First-principles data

the aqueous cleavage of the Ge-F bond of Ge(OH)3-F by HCl, 3 further explicit waters, etchant at 1 mol/L, its parts already together, associative path; ωB97M-V/SMD//B3LYP-D4 (remark: this method missed its lab check); ΔE$_{el}$(separated reactants → reactant complex): -49.5 kJ/mol; electronic energy of transition state 1 (germanium–chlorine bond formation) referenced to the infinitely separated reactants: -45.2 kJ/mol; electronic energy of the intermediate (IM, adduct) relative to the separated-reactant asymptote: -63.3 kJ/mol; electronic energy of TS2 (Ge-F bond cleavage and H transfer) relative to the separated reactants: -28.4 kJ/mol; ΔE$_{elec}$ of the product complex vs. separated reactants: -36.5 kJ/mol
HF attack on a Si(CH$_{2}$SiH$_{3}$)(OH)$_{2}$-NHSiH$_{3}$ cluster representing SiCN with Si–N bond rupture in aqueous medium, with 3 extra explicit water molecules and 1 M etchant, via an associative route; ωB97M-V/SMD//B3LYP-D4 (remark: this method missed its lab check); ΔE$_{el}$(separated reactants → reactant complex): -32.7 kJ/mol; electronic energy of transition state 1 (silicon–fluorine bond formation) referenced to the infinitely separated reactants: -15.9 kJ/mol; electronic energy of the intermediate (IM, adduct) relative to the separated-reactant asymptote: -76.9 kJ/mol; electronic energy of the silicon–nitrogen bond cleavage transition state (TS2) referenced to the infinitely separated reactants: -72.8 kJ/mol; ΔE$_{elec}$ of the product complex vs. separated reactants: -90.5 kJ/mol
the aqueous cleavage of the Ge-Ge bond of Ge(GeH3)(OH)2-GeH3 (a cluster model of germanium) by two HF, 3 further explicit waters, etchant at 1 mol/L, its parts already together, associative path; ωB97M-V/SMD//B3LYP-D4 (remark: this method missed its lab check); ΔE$_{el}$(separated reactants → reactant complex): -46.1 kJ/mol; electronic energy of the first transition state (Ge–F bond formation with 2 hydrogen transfers) with respect to the isolated reactants: -1.9 kJ/mol; electronic energy of the intermediate (IM, adduct) relative to the separated-reactant asymptote: -13.6 kJ/mol; electronic energy of the second transition state relative to the separated reactants (Ge-Ge breaks and 3 H transfers): 79.3 kJ/mol; ΔE$_{elec}$ of the product complex vs. separated reactants: -63.3 kJ/mol
aqueous-phase Si–Cl bond cleavage by H2O in a SiH$_{2}$(SiH$_{3}$)–Cl cluster representing silicon after halogen etching, 3 additional explicit water molecules, pure water, associative mechanism; ωB97M-V/SMD//B3LYP-D4 (remark: this method missed its lab check); ΔE$_{el}$(separated reactants → reactant complex): -23.4 kJ/mol; electronic energy of the intermediate (IM, adduct) relative to the separated-reactant asymptote: -33.7 kJ/mol; electronic energy of TS2 (Si–Cl bond cleavage and 2 H transfers) relative to separated reactants: -21.6 kJ/mol; ΔE$_{elec}$ of the product complex vs. separated reactants: -41.0 kJ/mol